Calculated properties

Rb3TlCe3Se8 (R-3m) by r2SCAN+rVV10 => transport spin polarization -29 %